Simulation summary

* Cs2Cd3Te4 (Ibam): r²SCAN net magnetic moment μ 0.0 μ_B/atom
* Ca4Bi2Te3Br2 (R-3m): optB86b-vdW net magnetic moment μ 0.0 μ_B/atom